- single Sn atom adsorbed on Zn(0001): r²SCAN+rVV10 shortest distance to an Zn atom at the transition state of the lowest-barrier hop 2.65 Å, z_TS − z_top(clean) for the lowest-barrier hop 2.10 Å, Bader charge at the transition state of the lowest-barrier hop 0.08 e, magnitude of the adatom's Hirshfeld magnetic moment (spin only) at the easiest hop's transition state 0.00 Bohr magnetons